Q: What does rVV10 give for C₆H₄N₂O₄ [P2₁/c]?
A: The median ħω of optical transitions is 5.173 eV.